PBE0-D3(BJ) gives the gas-phase reaction SI → S + I (remark: spin-orbit coupling is treated only roughly) a S-L bond length in the reactant (L = leaving ligand, bound through I) of 2.298 angstrom, a total WMBO to the leaving ligand of 1.34, a relaxed force constant of the breaking bond of 263 N/m, a Σq_Bader over the atoms of the leaving ligand, reactant state of 0.20 e and a De (frozen fragment geometries) of 247 kJ/mol.